We ran DFT-PBEsol on NbTi (No. 221) and found that its density of states within about 0.2 eV of the Fermi level is 1.957 states/eV per atom, its mean Fermi velocity is 3.921 10⁵ m/s, its shear modulus (Hill average) is 9.00 GPa, its Young's modulus (Hill average) is 26.45 GPa, its elastic constant C11 is 174.3 GPa and its elastic constant C12 is 132.4 GPa. Measurements on Ti0.5Nb0.5 (alloy, β, Im-3m) find a Young's modulus of 85 GPa (polycrystal, annealed 800 C, water quenched).
When MgCu3O4 (No. 215) (at 12 GPa) is calculated with vdW-DF-cx, the density of states within about 0.2 eV of the Fermi level is 1.043 states/eV per atom and the largest spin moment on one atom is 0.000 μB.
We ran PBE+SOC on B11 ZrAg and found that its density of states within about 0.2 eV of the Fermi level is 0.563 states/eV per atom and its mean Fermi velocity is 4.762 10⁵ m/s.
When YCu (No. 221) (at 2 GPa) is calculated with SCAN, the density of states within about 0.2 eV of the Fermi level is 0.534 states/eV per atom and the mean Fermi velocity is 6.461 10⁵ m/s.